First-principles data

| crystal | space group | method | remark | result |
|---|---|---|---|---|
| CdSr₃F₈ | Pm-3m, cubic | GW (G0W0@PBE) | - | calculated smallest valence-to-conduction band gap at the same k-point 7.975 eV |
| Pb₂CGe | P-4m2, tetragonal | PBE | without LO-TO splitting | highest optical phonon frequency at Γ 404 1/cm |